Relaxed structures from a DFT study of Au on Zn's site in MgZn7Se8 (F-43m)

They can include metastable forms and reference structures, such as a clean host or a free molecule. Learned potentials proposed many of the starting structures, and made any amorphous part.

A periodic cell (AuMg4Se32Zn27, charge +2, net moment 3 μB), relaxed in DD-RSH-CAM:
64
Lattice="0 11.4043 0 -11.4043 0 0 0 0 11.4043" pbc="T T T"
Zn -2.845 8.559 0.011
Se -4.269 1.421 1.421
Se -9.952 1.451 1.446
Se -7.149 4.255 1.428
Se -1.43 4.269 1.421
Se -9.982 7.135 1.421
Se -4.252 7.152 1.448
Se -7.135 9.973 1.421
Se -1.443 9.961 1.441
Zn -5.769 2.801 2.8
Zn -0.01 2.836 2.835
Zn -8.602 5.635 2.8
Zn -2.817 5.741 2.813
Zn -5.662 8.587 2.813
Zn -0.011 8.557 2.839
Zn -8.567 11.393 2.835
Zn -2.847 11.393 2.84
Se -7.157 1.43 4.239
Se -9.974 4.247 4.239
Se -4.241 4.207 4.235
Se -7.197 7.162 4.235
Se -1.453 7.153 4.246
Se -4.251 9.951 4.246
Se -1.428 1.419 4.265
Se -9.984 9.975 4.265
Zn -8.6 2.804 5.624
Zn -11.402 0.001 5.712
Mg -5.695 -0.001 5.689
Au -5.661 5.743 5.673
Mg 0 5.709 5.689
Zn -2.809 8.594 5.659
Zn -2.807 2.8 5.764
Zn -8.604 8.597 5.764
Se -9.968 1.436 7.126
Se -7.141 4.263 7.128
Se -1.435 4.255 7.144
Se -7.149 9.969 7.144
Se -1.423 9.981 7.135
Se -4.249 1.432 7.153
Se -9.972 7.155 7.153
Se -4.229 7.175 7.2
Zn -8.561 0.002 8.555
Zn -11.402 2.843 8.555
Zn -5.643 2.807 8.588
Zn -2.8 5.64 8.599
Zn -8.597 5.761 8.588
Zn -5.764 8.603 8.599
Zn -0.002 8.562 8.563
Zn -2.842 11.402 8.563
Se -1.448 1.454 9.947
Se -9.95 9.956 9.947
Se -7.133 1.435 9.965
Se -4.248 4.248 9.959
Se -9.969 4.27 9.965
Se -1.424 7.137 9.984
Se -7.156 7.155 9.959
Se -4.267 9.98 9.984
Mg -11.398 0.006 11.392
Zn -5.722 0.002 11.4
Zn -8.561 2.843 11.4
Zn -2.846 2.841 11.399
Zn -11.401 5.682 11.4
Mg -5.693 5.711 11.395
Zn -8.563 8.558 11.399

A periodic cell (AuMg4Se32Zn27, charge +1, net moment 2 μB), relaxed in DD-RSH-CAM:
64
Lattice="0 11.4043 0 -11.4043 0 0 0 0 11.4043" pbc="T T T"
Zn -8.563 2.841 0
Zn -0.008 5.693 0.002
Zn -5.71 11.396 0.002
Se -4.276 1.436 1.427
Se -7.146 4.258 1.428
Se -1.425 4.268 1.421
Se -9.968 7.128 1.426
Se -4.24 7.165 1.422
Se -7.136 9.979 1.42
Se -1.442 9.963 1.436
Se -9.957 1.448 1.455
Zn -8.552 0.006 2.849
Zn -2.84 0.007 2.834
Zn -5.744 2.842 2.833
Zn -11.399 2.852 2.85
Zn -8.562 5.66 2.832
Zn -2.805 5.755 2.8
Zn -11.397 8.565 2.833
Zn -5.65 8.6 2.8
Se -4.223 4.298 4.217
Se -7.106 7.181 4.215
Se -1.427 7.163 4.236
Se -4.241 9.977 4.237
Se -1.431 1.437 4.27
Se -7.155 1.455 4.254
Se -9.948 4.248 4.255
Se -9.968 9.973 4.269
Zn -2.807 8.597 5.646
Mg -5.693 0.012 5.691
Zn -8.594 2.808 5.704
Zn -2.838 2.843 5.738
Mg -11.393 5.711 5.69
Zn -8.562 8.566 5.735
Zn -0.008 11.396 5.705
Au -5.771 5.635 5.76
Se -10.002 1.401 7.137
Se -1.433 4.258 7.14
Se -4.225 7.178 7.103
Se -7.146 9.969 7.14
Se -1.425 9.978 7.13
Se -4.257 1.456 7.152
Se -7.222 4.181 7.222
Se -9.948 7.147 7.15
Zn -2.854 0.003 8.549
Zn -11.399 8.55 8.548
Zn -5.705 2.808 8.594
Zn -0.006 2.839 8.558
Zn -8.596 5.697 8.592
Zn -2.838 5.658 8.557
Zn -5.745 8.564 8.556
Zn -8.563 11.396 8.557
Se -4.257 4.248 9.947
Se -7.156 7.145 9.946
Se -7.142 1.401 9.997
Se -1.46 1.446 9.953
Se -10.003 4.261 9.997
Se -1.431 7.128 9.961
Se -9.957 9.944 9.952
Se -4.276 9.972 9.961
Mg -11.396 0.007 11.392
Zn -2.853 2.85 11.397
Mg -5.693 5.711 11.39
Zn -8.554 8.55 11.396
Zn -2.84 8.565 11.389

A periodic cell (AuMg4Se32Zn27, charge -1), relaxed in DD-RSH-CAM with forces of up to 0.10 eV/Å left:
64
Lattice="0 11.4043 0 -11.4043 0 0 0 0 11.4043" pbc="T T T"
Zn -8.555 2.851 0.001
Se -9.961 1.444 1.444
Se -4.287 1.407 1.404
Se -7.152 4.254 1.437
Se -1.425 4.264 1.412
Se -9.998 7.12 1.405
Se -4.255 7.152 1.443
Se -7.142 9.979 1.412
Se -1.447 9.958 1.437
Zn -5.687 2.852 2.844
Zn -8.552 5.72 2.845
Zn -2.859 5.68 2.849
Zn -0.008 8.545 2.843
Zn -2.861 11.397 2.843
Zn -0.006 2.847 2.85
Zn -5.728 8.544 2.851
Zn -8.559 11.399 2.851
Se -7.158 1.447 4.239
Se -9.959 4.248 4.239
Se -4.227 4.223 4.211
Se -1.452 7.149 4.242
Se -7.18 7.174 4.215
Se -4.258 9.954 4.242
Se -1.42 1.408 4.266
Se -9.996 9.984 4.266
Mg -5.703 0.008 5.689
Zn -8.57 2.836 5.706
Zn -2.857 2.855 5.671
Au -5.771 5.623 5.732
Mg -11.398 5.703 5.689
Zn -8.55 8.547 5.671
Zn -2.866 8.54 5.712
Zn -0.014 11.39 5.695
Se -10 1.404 7.119
Se -4.251 1.45 7.146
Se -1.448 4.253 7.138
Se -9.957 7.156 7.146
Se -7.154 9.958 7.137
Se -1.427 9.979 7.123
Se -7.227 4.181 7.212
Se -4.239 7.167 7.157
Zn -0.01 2.848 8.539
Zn -2.864 5.719 8.534
Zn -5.688 8.542 8.534
Zn -0.008 8.544 8.548
Zn -8.558 11.395 8.54
Zn -2.863 11.398 8.547
Zn -5.725 2.837 8.558
Zn -8.57 5.684 8.558
Se -1.455 1.446 9.947
Se -4.255 4.247 9.947
Se -7.159 7.152 9.947
Se -9.96 9.951 9.948
Se -7.141 1.407 9.987
Se -9.999 4.265 9.986
Se -1.424 7.121 9.981
Se -4.285 9.982 9.981
Mg 0 0.002 11.392
Zn -2.865 2.844 11.397
Mg -5.703 5.704 11.392
Zn -0.014 5.686 11.401
Zn -8.561 8.541 11.398
Zn -2.858 8.548 11.4
Zn -5.721 11.389 11.4

A periodic cell (AuMg4Se32Zn27, net moment 1 μB), relaxed in DD-RSH-CAM with forces of up to 0.13 eV/Å left:
64
Lattice="0 11.4043 0 -11.4043 0 0 0 0 11.4043" pbc="T T T"
Zn -8.545 2.861 0.021
Se -9.955 1.45 1.448
Se -4.291 1.418 1.412
Se -1.428 4.26 1.408
Se -9.986 7.114 1.412
Se -1.457 9.947 1.418
Se -7.145 9.977 1.408
Se -7.138 4.267 1.465
Se -4.261 7.144 1.452
Zn -2.835 5.696 2.831
Zn -5.71 8.571 2.831
Zn -0.003 8.556 2.826
Zn -2.849 11.402 2.826
Zn -8.554 0.006 2.85
Zn -11.4 2.852 2.851
Zn -5.689 2.86 2.87
Zn -8.544 5.716 2.87
Se -1.435 7.146 4.23
Se -4.259 9.97 4.229
Se -1.41 1.4 4.256
Se -7.156 1.457 4.25
Se -9.948 4.249 4.251
Se -4.171 4.233 4.26
Se -7.171 7.234 4.26
Se -10.004 9.995 4.255
Zn -2.843 8.562 5.64
Mg -5.702 0.009 5.69
Zn -8.578 2.826 5.72
Zn -2.817 2.803 5.705
Mg -11.396 5.703 5.691
Au -5.752 5.653 5.659
Zn -8.601 8.589 5.705
Zn -0.023 11.381 5.702
Se -10.008 1.397 7.129
Se -1.433 4.24 7.136
Se -4.262 7.143 7.089
Se -7.165 9.972 7.136
Se -1.452 9.953 7.123
Se -4.257 1.443 7.15
Se -7.197 4.208 7.195
Se -9.961 7.149 7.151
Zn -2.869 5.646 8.524
Zn -5.758 8.536 8.524
Zn -0.018 8.532 8.546
Zn -2.874 11.388 8.546
Zn -5.731 2.818 8.558
Zn -0.007 2.834 8.559
Zn -8.586 5.674 8.558
Zn -8.571 11.398 8.56
Se -1.467 1.433 9.946
Se -4.273 4.237 9.944
Se -7.168 7.132 9.944
Se -9.972 9.938 9.947
Se -7.147 1.409 9.995
Se -9.996 4.259 9.995
Se -1.46 7.106 9.952
Se -4.299 9.945 9.952
Mg -11.401 0.004 11.395
Zn -2.866 2.84 11.393
Mg -5.703 5.702 11.396
Zn -0.02 5.683 11.394
Zn -8.565 8.539 11.393
Zn -2.872 8.533 11.395
Zn -5.722 11.385 11.394

A periodic cell (AuMg4Se32Zn27, charge +2, net moment 1 μB), relaxed in DD-RSH-CAM:
64
Lattice="0 11.4043 0 -11.4043 0 0 0 0 11.4043" pbc="T T T"
Zn -8.564 2.84 0.001
Zn -0.011 5.686 0.001
Zn -5.718 11.393 0.001
Se -4.275 1.443 1.428
Se -7.144 4.26 1.432
Se -1.429 4.27 1.423
Se -9.961 7.129 1.428
Se -4.24 7.164 1.428
Se -7.133 9.975 1.423
Se -1.441 9.963 1.435
Se -9.952 1.451 1.46
Zn -8.555 -0.001 2.846
Zn -2.841 0.006 2.828
Zn -5.752 2.84 2.835
Zn 0 2.848 2.846
Zn -8.564 5.652 2.835
Zn -2.81 5.753 2.805
Zn -11.397 8.563 2.828
Zn -5.651 8.593 2.806
Se -4.226 4.3 4.239
Se -7.104 7.176 4.239
Se -1.422 7.166 4.232
Se -4.238 9.981 4.232
Se -1.429 1.436 4.27
Se -7.154 1.453 4.255
Se -9.951 4.249 4.255
Se -9.967 9.974 4.27
Zn -2.793 8.611 5.628
Mg -5.691 0.007 5.691
Zn -8.612 2.792 5.69
Zn -2.834 2.832 5.744
Mg -11.397 5.712 5.69
Zn -8.572 8.569 5.744
Zn -0.01 11.394 5.703
Au -5.74 5.663 5.79
Se -10.002 1.401 7.142
Se -1.432 4.259 7.143
Se -4.206 7.197 7.09
Se -7.145 9.972 7.142
Se -1.422 9.982 7.137
Se -4.255 1.455 7.155
Se -7.215 4.189 7.189
Se -9.949 7.149 7.156
Zn -2.855 0.002 8.55
Zn -11.402 8.549 8.55
Zn -5.712 2.805 8.581
Zn -0.009 2.838 8.559
Zn -8.6 5.692 8.581
Zn -2.842 5.655 8.551
Zn -5.749 8.561 8.551
Zn -8.565 11.394 8.559
Se -4.262 4.251 9.938
Se -7.153 7.141 9.938
Se -7.141 1.406 9.997
Se -1.46 1.45 9.954
Se -9.998 4.263 9.997
Se -1.432 7.13 9.964
Se -9.953 9.944 9.954
Se -4.274 9.971 9.964
Mg -11.396 0.007 11.391
Zn -2.86 2.852 11.389
Mg -5.694 5.71 11.39
Zn -8.552 8.544 11.389
Zn -2.845 8.559 11.393
